At the revTPSS level, the lanthanum scandium oxide LaScO3 (space group R3c, rhombohedral) (remark: doubtful: the cell and its end members may not have kept one structure) shows an energy of mixing from La2O3 and Sc2O3 in the R-3c structure of -84.75 meV/atom.